First-principles data

Within r²SCAN, PbCdO3 (R-3) is found to have a splitting of the top two valence bands of 0.00 eV.

Mg30ZnVO32 (P4/mmm) was studied in r2SCAN+U shifted to the HSE06 gap, where its n_⊥c (λ = 589 nm) equals 1.73 and its n_c(589 nm) equals 1.74.

CaIrAl2 (Cmcm) was studied in r²SCAN, where its 44 component of the elastic stiffness tensor in Voigt notation equals 35.5 GPa, its 55 component of the elastic stiffness tensor in Voigt notation equals 73.9 GPa and its 66 component of the elastic stiffness tensor in Voigt notation equals 30.7 GPa.

Within r²SCAN, MgCu3Zn2 (P63/mmc) is found to have a rigidity modulus of 46.4 GPa, a Young's modulus of 121 GPa, a negative ratio of transverse to axial strain of 0.30, a ρ_calc of 7.04 g/cm^3, a bulk modulus under hydrostatic loading of 97.8 GPa and a universal anisotropy of 0.14.